With r2SCAN, we obtain for a (110)-oriented surface of FeZn (P4/mmm, no. 123) (slab thickness = 8.9 Å) a magnetization M of 1.33 μB/atom.

Calculations on a (010)-oriented surface of AgCoF4 (Cmmm, no. 65) (slab thickness = 3.6 Å) with r2SCAN+rVV10 (remark: not the ground state) yield a magnetization M of 0.67 μB/atom.

With r2SCAN+D3(BJ), we obtain for Se substituting for Br in CuAs7PS7Br (P21/c) (1 in 4) a net spin magnetic moment per cell of 1 Bohr magnetons and a highest spin moment of any atom of 0.152 Bohr magnetons.

Calculations on a (100) film of WMo (about 8 Å thick) with PBEsol yield a N(E) within ~0.2 eV of EF of 1.093 states/eV per atom.

With HSE06, we obtain for Ti4AgC3 (P63/mmc) a bulk modulus B0 of 172 GPa.

With r2SCAN, we obtain for a neutral Ag vacancy (site 3 of 7) in Ag14SnGe (Amm2) (32-atom cell, from the pure elements) a defect formation energy of 0.69 eV.

With HSE06, we obtain for EuNiGe3 (I4mm, no. 107) (remark: doubtful: it includes the strain energy of another functional's geometry) an E_form of -0.50 eV per atom.

Calculations on AlB3PAs3 (Pm, no. 6) with PBEsol yield a V/N of 15.2 Å³/atom.

With r2SCAN, we obtain for a (110) film of Sc2RuIr (about 9 Å thick, with Co for the outermost Ir) a N(E) within ~0.2 eV of EF of 0.543 states/eV per atom, a spin polarization near the Fermi level of -6.92 % and a highest spin moment of any atom of 1.436 Bohr magnetons.

Calculations on a free-standing 2D crystal of LiYI4 (P2/m, no. 10) (number of layers: 1) with HSE06+D3 yield an electron affinity of 3.72 eV.

Calculations on substitutional Hf on the Zn site (Hf_Zn) in ZnO (zinc(II) oxide) (F-43m, no. 216) (1 in every 16 substituted) with r2SCAN (remark: doubtful: the moment doesn't fit the electron count, so bands are partly filled on this k-mesh) yield a net spin magnetic moment per cell of 0.577 Bohr magnetons and a highest spin moment of any atom of 0.014 Bohr magnetons.

With HSE06, we obtain for a (101)-oriented surface of MnFe2F8 (I-42m, no. 121) (slab thickness = 4.3 Å) (remark: not the ground state) a highest spin moment of any atom of 4.383 Bohr magnetons.

Calculations on substitutional Co on the Cr site (Co_Cr) in Rb2CrH5 (P4/mmm, no. 123) (1 in every 4 substituted) with r2SCAN+rVV10 (remark: not the ground state) yield a substitutional energy of 0.30 eV.

With PBEsol, we obtain for the neutral Mg vacancy (V_Mg) in MgYAu4Al2 (R-3m, no. 166) (pure-element reservoirs, 32-atom supercell) a defect formation energy of 1.05 eV.

With r2SCAN+SOC, we obtain for a neutral Mo antisite on the Te site (Mo_Te) (3-fold site) in MoSn3S4Te4 (Cm, no. 8) (pure-element reservoirs, 24-atom supercell) (remark: doubtful: it includes the strain energy of another functional's geometry) a defect formation energy of 1.79 eV.

With PET-OMat-S (machine-learned potential), we obtain for Ag2Au3Sn (C2, no. 5) a modulus of rigidity (Hill average) of 13.45 GPa, an E_VRH of 38.65 GPa, a maximum zone-centre vibrational frequency of the computational cell of 138.9 cm^-1, an alloy formation enthalpy from the C2/m parent compounds Ag5Sn and Au5Sn of -38.71 meV per atom, a Hill-averaged Poisson ratio of 0.437 and a longitudinal sound velocity vl (polycrystalline) of 2.968 km/s.

Calculations on substitutional Au on the In site (Au_In) in Ag9ZnIn2 (P4/mmm, no. 123) (1 in every 4 substituted) with HSE06 yield a N(E) within ~0.4 eV of EF of 0.245 states/eV per atom.

Calculations on the neutral Cu vacancy (V_Cu) in Ni2CuAl2 (R3m, no. 160) (35-atom supercell) with BEEF-vdW yield a N(E) within ~0.4 eV of EF of 0.561 states/eV per atom.

Calculations on AgCdHgAlS4 (Ama2, no. 40) with HSE06 yield a V/N of 23.8 Å³/atom.

With AM05, we obtain for Au substituting for Pt (10-fold site) in Pt3Si (Pnma) (8.33% Au) a N(E) within ~0.4 eV of EF of 0.343 states/eV per atom.

With r2SCAN+rVV10, we obtain for a neutral In-on-Ga antisite (site 1 of 5) in a sheet of InGa5TeSe5 (36-atom cell) (remark: doubtful) an IP of 5.72 eV.

Calculations on VRu3 (P63/mmc, no. 194) with r2SCAN+SOC yield an E_form of -0.12 eV per atom.

Calculations on a (11-20)-oriented surface of SrNiCuSi (P-6m2, no. 187) (slab thickness = 4.0 Å) with PBEsol yield a surface energy of 1.26 J m⁻².

Calculations on a (110)-oriented surface of V3Ru (Fm-3m, no. 225) (slab thickness = 4.2 Å) with HISS yield a computed VBM–CBM gap of 0.00 eV.

With TASK, we obtain for BrI (Cmcm, no. 63) a me* of 0.78 m_0.

With PBEsol, we obtain for a (11-20)-oriented surface of SrNiAl2 (R-3m, no. 166) (slab thickness = 12.5 Å) a work function of 3.58 eV.

Calculations on a neutral S vacancy (site 3 of 6) in Hf3ZrS6Se2 (P3m1) (48-atom cell) with HSE06+D3(BJ) (remark: doubtful: a hybrid seldom loses a moment, so this one has probably kept a false state from its start) yield a computed width of the largest electronic gap close to EF of 0.976 eV, a computed occupied-unoccupied gap of 0.000 eV, a net spin magnetic moment per cell of 0.000 Bohr magnetons and a highest spin moment of any atom of 0.042 Bohr magnetons.

With revTPSS, we obtain for substitutional O on the N site (O_N) (site 1 of 2) in Ta4CN3 (P-6m2, no. 187) (1 in every 12 substituted) a N(E) within ~0.4 eV of EF of 0.293 states/eV per atom.

With r2SCAN, we obtain for Li substituting for Na (4-fold site) in Na2Ga2O2SSe (Pm) (1 in 8) a lattice parameter along the a axis of 5.595 Å, a unit cell dimension b of 3.717 Å, a cell parameter along the c axis of 7.297 Å, an avg. dopant–NN distance (2 neighbors) of 1.982 Å and a volumetric strain based on volume per atom of -0.742 %.

Calculations on a (010)-oriented surface of Au3In2Sb (Cmcm, no. 63) (slab thickness = 11.1 Å) with HSE06 yield a computed VBM–CBM gap of 0.00 eV.

Calculations on the (110) surface of In2SbBi (I-42d) (9.4 Å film) with LDA yield a surface energy of 0.48 J m⁻².

Calculations on a neutral Ag interstitial in BaSr2Ag6 (P6/mmm) (27-atom cell) with HSE06 yield a N(E) within ~0.4 eV of EF of 0.348 states/eV per atom.